Simulation summary

r²SCAN predicts that Sb substituting for Te (site 4 of 5) in Cd5ZnSeTe5 (P3m1) (1 in 15) has a substitution energy of 1.72 eV. GGA-PBE gives the point defect O$_{\mathrm{C}}$ in Ge$_{7}$C (P-43m) (on 1 of 4 sublattice sites) a substitution energy of -2.29 eV. MACE-MPA-0+D3(BJ) (machine-learned potential) predicts that In substituting for Ge in Ge3Si3N8 (P-6) (1 in 6) has a substitution energy of 2.63 eV. GGA-PBE gives the point defect In$_{\mathrm{Ge}}$ in SiGeN$_{2}$O (P2$_{1}$) (on 1 of 6 sublattice sites) a substitution energy of 2.76 eV. SevenNet-0 (machine-learned potential) predicts that the point defect F$_{\mathrm{O}}$ in stishovite (SiO$_{2}$) (P4$_{2}$/mnm) (on 1 of 16 sublattice sites) has a substitution energy of 1.51 eV. LDA predicts that Ta substituting for Ti (site 1 of 2) in HfWTi2O8 (Pm) (1 in 8) (remark: doubtful: it includes the strain energy of another functional's geometry) has a substitution energy of 0.97 eV. PW91 predicts that the point defect Al$_{\mathrm{Cd}}$ (next to 4 Te) in Cd$_{3}$ZnSe$_{2}$Te$_{2}$ (P3m1) (on 1 of 12 sublattice sites) (remark: doubtful: it includes the strain energy of another functional's geometry) has a substitution energy of 0.11 eV. WC predicts that the point defect Cl$_{\mathrm{O}}$ (next to 2 Hf) in ZrHfBa$_{2}$O$_{6}$ (P4/mmm) (on 1 of 18 sublattice sites) (remark: doubtful: it includes the strain energy of another functional's geometry) has a substitution energy of 4.46 eV.